## MgAs2O6 (space group P-31m)
r2SCAN+rVV10 results
V/N: 10 A^3/atom

## yttrium orthoaluminate (space group Imma)
r²SCAN results
density: 5.38 g/cm3
E_compound − E_competing phases: 25 meV/atom
energy of cohesion: 6.86 eV per atom
observed: YAlO3 (perovskite, Pnma): density 5.35 g/cm³ (from unit-cell volume)

## MgScSbO5 (space group P2_1/c)
r²SCAN results
density: 5.18 g/cm3
E_compound − E_competing phases: 17 meV/atom
energy of cohesion: 5.48 eV per atom

## MgCr2C (space group P6_3/mmc)
PBEsol results
remark: the magnetic order is undecided
magnetic moment: 0.1 μ_B/atom

## La5YGe4 (space group P4/mmm)
r²SCAN results
remark: the magnetic order is undecided
maximum local moment m_max: 0.26 μB
μ0M: 0.00 T
Fermi-level spin polarization magnitude: 0.00 %
min(E_non-FM) − EFM: -3 meV per magnetic atom

## CrO(SO4) (space group P212121)
r2SCAN+U results
calculated Eg^dir: 0.79 eV

## SrTi2H6 (space group P-1)
r²SCAN results
remark: the magnetic order is undecided
magnetic moment: 0.0 μ_B/atom

## NiPd5P (space group P4/mmm), (001) surface plane
r²SCAN results
γ_surf: 1.5 J/m²